Simulation summary

Within r²SCAN, Co₁₄NiPd in Amm2 is found to have a Pd quadrupolar coupling magnitude of 22.9 MHz and a maximum palladium nuclear quadrupole resonance (NQR) frequency of 6.80 MHz.